DFT results

At the SevenNet-0 (machine-learned potential) level, C substituting for N (site 2 of 4) in TaNb7N4 in P3m1 (1 in 16) shows a substitution energy of 0.61 eV.

At the GAM level, a P_Te center (site 1 of 2) in CdCu₂GeSTe₃ in Cm (substituted fraction x = 1/12) (remark: doubtful: it includes the strain energy of another functional's geometry) shows a substitution energy of 0.89 eV.

At the HSE06 level, a Se_Sb center (next to 1 In and 5 Sn) in Sn₂InSb₃ in I4/mmm (substituted fraction x = 1/15) (remark: doubtful: it includes the strain energy of another functional's geometry) shows a substitution energy of -0.86 eV.

According to LDA, an In_Ge center in NiCaGe in P4/nmm (substituted fraction x = 1/8) (remark: doubtful: it includes the strain energy of another functional's geometry) has a substitution energy of 0.56 eV.

At the r2SCAN level, a Cr_Mn center in NiMnSrAs₂ in I-4m2 (substituted fraction x = 1/5) shows a substitution energy of 0.30 eV.

According to r2SCAN, a Ru_In center in GaInS₃ in P6₁ (substituted fraction x = 1/6) has a substitution energy of 2.13 eV.

At the HSE06 level, a Pb_In center (site 3 of 3) in AlIn₄Mg₃Ba₂ in P-4m2 (substituted fraction x = 1/16) shows a substitution energy of -0.22 eV.

According to SOGGA, a P_Se center (6-fold site) in ZrPbK₂Se₄ in P2/m (substituted fraction x = 1/16) (remark: doubtful: it includes the strain energy of another functional's geometry) has a substitution energy of 1.72 eV.

According to r²SCAN+SOC, a Pb_Sb center in PtBa₆Sb₂ in P31m (substituted fraction x = 1/6) (remark: doubtful: it includes the strain energy of another functional's geometry) has a substitution energy of 0.99 eV.

At the HSE06 level, a Ga_Ge center (next to 6 Ni and 3 Pd) in NiPdGe in P31m (substituted fraction x = 1/9) shows a substitution energy of 0.25 eV.

At the rVV10 level, a Se_Si center in orthorhombic silicon disulfide in Ibam (substituted fraction x = 1/12) shows a substitution energy of 3.54 eV.

According to SOGGA, Na substituting for W in WP2 in Cmc21 (1 in 12) (remark: doubtful: it includes the strain energy of another functional's geometry) has a substitution energy of 3.40 eV.

According to r2SCAN, a Sr_Ba center (site 1 of 2) in ZnFe₂Ba₃O₉ in P-3m1 (substituted fraction x = 1/6) (remark: doubtful: two programs disagree under PBEsol) has a substitution energy of -0.25 eV.

At the rev-vdW-DF2 level, a Cl_C center (next to 3 Hf and 3 Zr) in Zr₂Hf₃C₂N₃ in Cm (substituted fraction x = 1/6) (remark: doubtful: it includes the strain energy of another functional's geometry) shows a substitution energy of 1.88 eV.

At the PBEsol level, an I_Cl center in YCaO₂Cl in C2/m (substituted fraction x = 1/6) shows a substitution energy of 1.06 eV.

According to AM05, an Al_Zn center (site 1 of 3) in ZnSe (zinc selenide) in R3m (substituted fraction x = 1/12) (remark: doubtful: it includes the strain energy of another functional's geometry) has a substitution energy of 1.18 eV.

According to r2SCAN, a Ta_Sc center (8-fold site) in Sc₅Si₃ in P6₃/mcm (substituted fraction x = 1/30) has a substitution energy of 0.76 eV.

At the mBEEF level, a Hf_Sc center (16-fold site) in Pt₇Sc₃Si₄ in P-1 (substituted fraction x = 1/6) (remark: doubtful: it includes the strain energy of another functional's geometry) shows a substitution energy of 1.04 eV.

At the r2SCAN level, a Ti_V center in VNb₄TaN₆ in R3 (substituted fraction x = 1/4) shows a substitution energy of -1.35 eV.

According to rVV10, a S_O center (site 8 of 8) in Zn₄Sn₃MgO₈ in Pm (substituted fraction x = 1/16) has a substitution energy of 2.62 eV.

According to r²SCAN+rVV10, an I_Te center (3-fold site) in Sn₂Ge₂Se₃Te in Pm (substituted fraction x = 1/4) has a substitution energy of 0.28 eV.

According to LAK, a Rh_Si center in Si₂N₂O (disilicon dinitride oxide) in Cmc2₁ (substituted fraction x = 1/12) (remark: doubtful: it includes the strain energy of another functional's geometry) has a substitution energy of 7.52 eV.

At the PBEsol level, O substituting for N (site 2 of 3) in Cr3N2 in C2/m (1 in 18) shows a substitution energy of -0.57 eV.

At the LDA level, Sn substituting for As in B4P2AsSb in Cm (1 in 4) (remark: doubtful: it includes the strain energy of another functional's geometry) shows a substitution energy of 1.72 eV.